First-principles data

Formula; Symmetry; Functional; Reflectance (450 nm) [%]; Reflectance (550 nm) [%]; Reflectance (633 nm) [%]; Reflectance (650 nm) [%]
Li3Pt2Ge2; R-3m; DFT (r2SCAN); 47; 59; 60; 61
tetragonal Cu4In2MgSc; P4/mmm; DFT (r2SCAN); 48; 61; 64; 64